## TiWO$_5$ (space group P$\bar{1}$), spin-restricted
r²SCAN+rVV10 results
atomic volume: 11.3 Å³/atom

## NiAs-type IrSn
r2SCAN meta-GGA results
formation energy from the elements: -0.25 eV atom⁻¹